Computed values

crystal, space group, case, theory, result
LiMgAs, F-43m, (331) surface, r2SCAN+rVV10, surface energy σ 0.84 J m-2
ZrGeSi₂, No. 63, -, DFT-r2SCAN, net magnetic moment μ 0.00 Bohr magnetons per atom
BaTh₂Au₂(105) slab, No. 139, -, DFT-r2SCAN, surface energy σ 0.90 J m-2
yttrium sulfide, No. 167, -, r2SCAN+rVV10, net magnetic moment μ 0.00 Bohr magnetons per atom
potassium yttrium tetrafluoride, No. 123, -, DFT-HSE06, theoretical energy gap 8.71 eV
Mg(HSeO3)2, P21/c, -, DFT-r2SCAN, net magnetic moment μ 0.00 Bohr magnetons per atom
La₃Mg₃Ni₂Au, No. 189, compare: mixture, PBEsol against the same mixture, formation energy with respect to competing phases (PBEsol) 9 meV atom⁻¹
Ga2PSb at −2% strain, -, -, DFT-PBEsol, energy relative to the constituent binaries 72.2 meV atom⁻¹
Mg₂OsH₆, No. 225, hydrogen self-interstitial (Hᵢ), "r2SCAN, against HSE06's band edges", donor level of interstitial hydrogen below the conduction-band minimum 1.08 eV; acceptor ionisation energy (EA − EV) 3.56 eV; depth of the defect's deepest level from the nearer band edge 1.08 eV
CsCl-type ThBi, -, -, DFT-PBE, net magnetic moment μ 0.00 Bohr magnetons per atom
NH₄K₃I₄, No. 217, -, DD-RSH-CAM with spin-orbit coupling, theoretical energy gap 5.76 eV
TlAlO₂, No. 155, -, DFT-r2SCAN, theoretical energy gap 2.98 eV